First-principles data

crystal, space group, system, functional, remark, result, measured
MgZnSn6O8, -, ultrathin sheet, DFT (PBE), doubtful, ionization potential 5.4 eV, -
ferroelectric LiNbO3, R3c, -, DFT-LDA, -, computed VBM–CBM gap 3.5 eV, band gap 4.0 eV (approximate)